First-principles data

1. B in hcp Ru at the symmetric tilt grain boundary with boundary plane (20-21) and rotation axis [1-210], one solute atom per 0.72 nm²: PBEsol (remark: the same calculation in r2SCAN missed its lab check) segregation energy from interstitial solution in bulk ruthenium to the energetically most favourable site (negative if bound) -1.63 eV